Simulation summary

With anisotropic Eliashberg theory in PBEsol, we obtain for orthorhombic ZnPtSc (space group Cmcm) a superconducting temperature by anisotropic Eliashberg theory of 0.0 K.

With HSE06, we obtain for KHTe (space group Amm2) a theoretical band gap of 3.13 eV.